formula & symmetry & theory & result \\
\hline
Ta2Pt & Fmmm & r2SCAN & unscreened Drude plasma energy 5.77 eV; lowest unscreened intraband plasma energy over electric-field directions 5.28 eV; lowest plasmon frequency 15.83 eV; solar absorptance of an opaque sample 40 %; light transmittance τ$_{v}$ of a 10 nm layer 16 %; width of the photon-energy range with hyperbolic dispersion 0.00 eV \\
AuCa & Pnma, #62 & r2SCAN & unscreened Drude plasma energy 4.15 eV; lowest unscreened intraband plasma energy over electric-field directions 3.47 eV; lowest plasmon frequency 7.96 eV; −ε$_{1}$/ε$_{2}$ at 633 nm 1.1; solar absorptance of an opaque sample 37 %; light transmittance τ$_{v}$ of a 10 nm layer 52 % \\
Ba$_{2}$Pt$_{3}$Zn$_{5}$ & Ibam, #72 & r2SCAN & unscreened Drude plasma energy 3.33 eV; lowest unscreened intraband plasma energy over electric-field directions 2.94 eV; lowest plasmon frequency 10.60 eV; −ε$_{1}$/ε$_{2}$ at 633 nm 0.43; solar absorptance of an opaque sample 38 %; light transmittance τ$_{v}$ of a 10 nm layer 31 % \\
AuInGa4 & C2/m & r2SCAN & unscreened Drude plasma energy 6.91 eV; lowest unscreened intraband plasma energy over electric-field directions 5.50 eV; lowest plasmon frequency 13.37 eV; −ε$_{1}$/ε$_{2}$ at 633 nm 1.4; solar absorptance of an opaque sample 17 %; light transmittance τ$_{v}$ of a 10 nm layer 12 % \\
Ti3PtC & Imma & r2SCAN & unscreened Drude plasma energy 2.69 eV; lowest unscreened intraband plasma energy over electric-field directions 2.41 eV; lowest plasmon frequency 11.28 eV; solar absorptance of an opaque sample 48 %; light transmittance τ$_{v}$ of a 10 nm layer 27 %; width of the photon-energy range with hyperbolic dispersion 0.00 eV \\
BiSr & P4/mmm, #123 & r2SCAN+rVV10 & unscreened Drude plasma energy 5.28 eV; lowest unscreened intraband plasma energy over electric-field directions 3.42 eV; lowest plasmon frequency 2.78 eV; width of the transparent window on the high-energy side of the plasmon 0.00 eV; solar absorptance of an opaque sample 50 %; light transmittance τ$_{v}$ of a 10 nm layer 55 % \\
Y4CuS2 & Cmcm & r2SCAN & unscreened Drude plasma energy 2.12 eV; lowest unscreened intraband plasma energy over electric-field directions 1.60 eV; lowest plasmon frequency 12.96 eV; −ε$_{1}$/ε$_{2}$ at 633 nm 0.02; solar absorptance of an opaque sample 52 %; light transmittance τ$_{v}$ of a 10 nm layer 47 % \\
Ag$_{2}$CaZn$_{2}$ & I4/mmm, #139 & r2SCAN & unscreened Drude plasma energy 6.58 eV; lowest unscreened intraband plasma energy over electric-field directions 6.46 eV; lowest plasmon frequency 8.59 eV; −ε$_{1}$/ε$_{2}$ at 633 nm 2.1; solar absorptance of an opaque sample 16 %; light transmittance τ$_{v}$ of a 10 nm layer 40 % \\